Calculated properties

compound; case; theory; remark; result
amorphous indium gallium oxide with an atomic In:Ga ratio of 3:1; "O atom (bonded to 4 In; 3.17 Å from the defect) at interstitial H (charge +1; as a hydroxyl; nearest metals In at 2.7 Å, In at 2.7 Å, In at 2.8 Å, Ga at 3.1 Å and In at 3.5 Å)"; r²SCAN; "such values missed their lab check; a learned potential made the glass; the sign means little, as η is near 1"; "¹⁷O quadrupolar coupling constant C_Q 3.10 MHz; EFG asymmetry parameter η 0.95"
amorphous indium zinc oxide with an atomic In:Zn ratio of 1:2; O atom (bonded to 2 In and 2 Zn at 1.91 to 2.46 Å), sample 4, generated by quenching, no defect introduced; r2SCAN with semicore states; "such values missed their lab check; a learned potential made the glass"; ¹⁷O quadrupolar coupling constant C_Q 3.81 MHz
amorphous gallium zinc oxide with an atomic Ga:Zn ratio of 1:5; "O atom (bonded to 1 Ga and 3 Zn; 3.04 Å from the defect) at interstitial H (charge -1; as a hydroxyl; nearest metals Ga at 2.2 Å, Ga at 2.5 Å, Zn at 2.6 Å, Zn at 2.6 Å and Zn at 2.9 Å)"; r²SCAN; "such values missed their lab check; a learned potential made the glass; it may ionize in a larger cell; metals trap two of the electrons, and in HSE06 such forms are almost never as stable as charge +1"; "¹⁷O quadrupolar coupling constant C_Q 3.21 MHz; EFG asymmetry parameter η 0.61"
amorphous indium zinc oxide with an atomic In:Zn ratio of 1:1; "O atom (bonded to 1 In and 3 Zn; 2.94 Å from the defect) at an O vacancy with one H 4.1 Å away (charge -1; as H on metal; the missing O was bonded to 2 In and 2 Zn; the metals nearest to the vacant site are Zn at 1.6 Å, In at 1.8 Å, In at 2.5 Å, In at 3.1 Å and Zn at 3.3 Å)"; r²SCAN; "such values missed their lab check; a learned potential made the glass; metals trap two of the electrons, and in HSE06 such forms are almost never as stable as charge +1"; "¹⁷O quadrupolar coupling constant C_Q 2.71 MHz; EFG asymmetry parameter η 0.53"
amorphous Ga-Zn oxide (Ga:Zn = 1:1); "O atom (bonded to 1 Ga and 2 Zn; 2.93 Å from the defect) at an O vacancy holding two H (charge +2; as one H on metal and a hydroxyl; the missing O was bonded to 1 Ga and 2 Zn; nearest metals Ga at 1.7 Å, Zn at 2.1 Å, Zn at 2.1 Å, Zn at 2.9 Å and Zn at 3.8 Å)"; r²SCAN; "such values missed their lab check; a learned potential made the glass"; "¹⁷O quadrupolar coupling constant C_Q 4.82 MHz; EFG asymmetry parameter η 0.34"
amorphous In-Ga-Zn-O (In:Ga:Zn = 1:4:1); "O atom (bonded to 1 In, 1 Ga and 1 Zn; 2.83 Å from the defect) at an O vacancy holding two H (charge 0; as two H on metals; the missing O was bonded to 3 Ga and 1 Zn; nearest metals Ga at 1.7 Å, Ga at 2.0 Å, Ga at 2.4 Å, Zn at 2.7 Å and Ga at 3.5 Å)"; HSE06 on r2SCAN geometries; "such values missed their lab check; a learned potential made the glass"; ¹⁷O quadrupolar coupling constant C_Q 5.36 MHz
a-InGaZnO4; "O atom (bonded to 1 In, 1 Ga and 1 Zn; 2.72 Å from the defect) at an O vacancy holding one H (charge -1; as H on metal; the missing O was bonded to 2 In and 1 Zn; nearest metals In at 1.8 Å, In at 1.9 Å, Zn at 2.2 Å, Ga at 2.8 Å and Ga at 3.0 Å)"; HSE06 on r2SCAN geometries; "such values missed their lab check; a learned potential made the glass; the structure isn't a minimum in HSE06; it may ionize in a larger cell; metals trap two of the electrons, and in HSE06 such forms are almost never as stable as charge +1"; ¹⁷O quadrupolar coupling constant C_Q 4.40 MHz
amorphous indium zinc oxide with an atomic In:Zn ratio of 5:1; "O atom (bonded to 3 In and 1 Zn; 2.91 Å from the defect) at an O vacancy holding one H (charge +1; as H on metal; the missing O was bonded to 2 In and 1 Zn; nearest metals Zn at 1.9 Å, In at 2.2 Å, In at 2.6 Å, Zn at 2.7 Å and In at 3.3 Å)"; r²SCAN; "such values missed their lab check; a learned potential made the glass; includes a lasting rearrangement of the glass"; "¹⁷O quadrupolar coupling constant C_Q 4.59 MHz; EFG asymmetry parameter η 0.56"
amorphous In-Ga-Zn-O (In:Ga:Zn = 10:1:1); "O atom (bonded to 2 In and 2 Zn; 3.07 Å from the defect) at an O vacancy with one H 3.6 Å away (charge -1; as H on metal; the missing O was bonded to 3 In and 1 Zn; the metals nearest to the vacant site are In at 1.7 Å, In at 2.0 Å, In at 2.3 Å, In at 3.5 Å and In at 3.9 Å)"; r²SCAN; "such values missed their lab check; a learned potential made the glass; it may ionize in a larger cell; metals trap two of the electrons, and in HSE06 such forms are almost never as stable as charge +1"; "¹⁷O quadrupolar coupling constant C_Q 1.09 MHz; EFG asymmetry parameter η 0.82"
amorphous indium zinc oxide with an atomic In:Zn ratio of 1:3; "O atom (bonded to 4 Zn; 3.73 Å from the defect) at interstitial H (charge +1; as a hydroxyl; nearest metals Zn at 2.3 Å, Zn at 2.5 Å, In at 2.8 Å, In at 2.8 Å and In at 3.0 Å)"; HSE06 on r2SCAN geometries; "such values missed their lab check; a learned potential made the glass; includes a lasting rearrangement of the glass"; ¹⁷O quadrupolar coupling constant C_Q 1.64 MHz
amorphous In-Ga-Zn-O (In:Ga:Zn = 2:3:1); O atom (bonded to 3 In and 1 Ga at 1.99 to 2.30 Å), sample 5, generated by quenching, no defect introduced; r2SCAN with semicore states; "such values missed their lab check; a learned potential made the glass; the sign means little, as η is near 1"; ¹⁷O quadrupolar coupling constant C_Q -2.05 MHz
amorphous In-Ga-Zn-O (In:Ga:Zn = 5:1:6); "O atom (bonded to 4 Zn; 3.94 Å from the defect) at interstitial H (charge -1; as a hydroxyl; nearest metals Zn at 2.5 Å, Zn at 2.6 Å, Ga at 2.6 Å, Zn at 2.7 Å and Zn at 3.0 Å)"; LAK on r2SCAN geometries; "such values missed their lab check; a learned potential made the glass; it may ionize in a larger cell; metals trap two of the electrons, and in HSE06 such forms are almost never as stable as charge +1; includes a lasting rearrangement of the glass"; ¹⁷O quadrupolar coupling constant C_Q -1.97 MHz
amorphous In-Ga-Zn-O (In:Ga:Zn = 3:2:1); O atom (bonded to 2 In and 1 Ga at 1.82 to 2.14 Å), sample 4, generated by quenching, no defect introduced; r2SCAN with semicore states; "such values missed their lab check; a learned potential made the glass"; ¹⁷O quadrupolar coupling constant C_Q 5.31 MHz
amorphous indium gallium oxide with an atomic In:Ga ratio of 2:1; "O atom (neighbours In at 2.06 Å (which has 6 O), In at 2.18 Å (6 O), In at 2.24 Å (6 O), In at 2.48 Å (5 O); 2.58 Å from the defect) at an O vacancy holding one H (charge +1; as H on metal; the missing O was bonded to 2 In and 1 Ga; nearest metals Ga at 1.9 Å, In at 2.1 Å, In at 2.7 Å, In at 3.3 Å and In at 3.5 Å)"; r²SCAN; "such values missed their lab check; a learned potential made the glass"; "¹⁷O quadrupolar coupling constant C_Q -3.24 MHz; EFG asymmetry parameter η 0.48"
amorphous In-Ga-Zn-O (In:Ga:Zn = 2:1:2); "O atom (bonded to 2 In and 1 Ga; 3.22 Å from the defect) at an O vacancy (charge 0; the missing O was bonded to 1 In, 1 Ga and 1 Zn; nearest metals Ga at 1.6 Å, In at 1.6 Å, Zn at 2.0 Å, In at 3.3 Å and Zn at 3.4 Å)"; LAK on r2SCAN geometries; "such values missed their lab check; a learned potential made the glass"; ¹⁷O quadrupolar coupling constant C_Q 4.42 MHz
a-Ga2O3; "O atom (bonded to 3 Ga; 3.97 Å from the defect) at an O vacancy holding one H (charge +1; as H on metal; the missing O was bonded to 3 Ga; nearest metals Ga at 1.7 Å, Ga at 1.9 Å, Ga at 2.3 Å, Ga at 3.0 Å and Ga at 3.7 Å)"; LAK on r2SCAN geometries; "such values missed their lab check; a learned potential made the glass"; ¹⁷O quadrupolar coupling constant C_Q 5.19 MHz